DFT results

Al₃Cu₂RhHf₃ (P31m), point defect Ag_Rh, 1-in-6 replacement
functional: PBEsol
density of states within about 0.4 eV of the Fermi level: 0.598 states/eV per atom

AuNb₂C (R3m)
functional: PBEsol
density of states within about 0.2 eV of the Fermi level: 0.667 states/eV per atom
mean Fermi velocity: 3.911 10⁵ m/s
shear modulus (Hill average): 72.31 GPa
Young's modulus (Hill average): 194.6 GPa
elastic constant C11: 308.0 GPa
elastic constant C12: 139.4 GPa